DFT results

1. MgSiAs2 (110) [I-42d] covered by ZrGe (110) [Pnma]: r2SCAN+rVV10 (remark: this method failed a lab check: work of separation) work of interfacial separation 1.38 J m-2
2. Al (100) [Fm-3m] covered by TbMg (100) [Pm-3m]: r2SCAN+rVV10 work of interfacial separation 2.40 J m-2, minimum distance across the interface d_min 2.82 Å, contact potential -1.47 eV
3. HfB2 (0001) [P6/mmm] covered by Pt (111) [Fm-3m]: r2SCAN+rVV10 work of interfacial separation 6.41 J m-2, minimum distance across the interface d_min 2.57 Å, contact potential 1.04 eV
4. YPO4 (100) with a Pt (111) overlayer: r2SCAN+rVV10 (remark: this method failed a lab check: a work of adhesion's change between two substrates) work of separation (WoS) 0.820 J m-2, min(W_sep, 2γ_metal) 0.822 J m-2, Young's contact angle 128 °
5. YSi (010) [Cmcm] covered by In (101) [I4/mmm], lattice match 2: r2SCAN+rVV10 work of interfacial separation 1.59 J m-2, minimum distance across the interface d_min 3.17 Å, contact potential 1.52 eV
6. Fd-3m Si(110) on F-43m ZnSe(100), fit 2: r2SCAN+rVV10 work of interfacial separation 1.59 J m-2, minimum distance across the interface d_min 2.31 Å, interface dipole -0.807 eV
7. SrS (100) [Fm-3m] covered by Ti (10-10) [P63/mmc]: r2SCAN+rVV10 (remark: this method failed a lab check: work of separation) work of interfacial separation 1.22 J m-2
8. SrN2O6 (100) [Pa-3] covered by MoO3 (100) [Pnma]: r2SCAN+rVV10 work of interfacial separation 0.209 J m-2, minimum distance across the interface d_min 2.51 Å, interface dipole -0.790 eV